We ran LAK ΔSCF on r2SCAN geometries on an In atom (neighbours O at 2.08, 2.12, 2.19, 2.28, 2.37 and 2.37 Å; nearest metal Zn at 3.13 Å; 2.61 Å from the defect) at interstitial H (charge +1; as a hydroxyl; nearest metals In at 2.6 Å, In at 2.6 Å, Zn at 2.8 Å, In at 2.8 Å and Zn at 3.0 Å) in amorphous InGaZnO4 with a low mass density of 4.75 g cm⁻³ (remark: not checked against measurements; a learned potential made the glass; without the cell's charged background, about 0.2 eV higher per unit of positive charge) and found that its In 3d core-level binding energy shift relative to the In average in the defect-free film is 0.50 eV.